gas-phase reaction SnCl4(PMe3) → SnCl4 + PMe3 / PBE0-D3(BJ) / Sn-P distance to the leaving ligand in the reactant 2.616 Å / total Wiberg-Mayer bond order to the leaving ligand 0.57 / relaxed force constant of the bond that breaks 95 N/m / Bader charge on the leaving ligand in the reactant 0.35 e / electronic dissociation energy to unrelaxed fragments 192 kJ/mol